Compound & Space group & Theory & Shear modulus μ [GPa] & Young's modulus [GPa] \\
\hline
Zr$_4$Cu$_3$ & I4/mmm & r²SCAN & 47 & 123 \\
ThCr2Si2-type SrRh$_2$As$_2$ & - & r²SCAN & 33 & 88 \\
Zr$_2$Se$_3$ & C2/m & r²SCAN & 42 & 106 \\
ScV$_2$O$_6$ & C2/m & r2SCAN+U & 74 & 189 \\
RbSc$_2$Cl$_6$ & C2/m & r²SCAN & 8 & 21 \\
perovskite GdCrO$_3$ & - & r2SCAN+U+rVV10 & 103 & 266 \\
KAgTe & P4/nmm & r2SCAN+rVV10 & 13 & 33 \\
BaSn$_3$O$_4$ & P$\bar{6}$2c & r²SCAN & 23 & 58 \\
Ag$_4$SiO$_4$ & P4$_2$/n & r²SCAN & 12 & 34 \\
LiPN$_2$ & I$\bar{4}$2d & r2SCAN+rVV10 & 107 & 258 \\
SbAsSe$_3$ & P2$_1$/c & r2SCAN+D4 & 12 & 30 \\
LiPdAu2O4 & C2/m & r²SCAN & 41 & 112 \\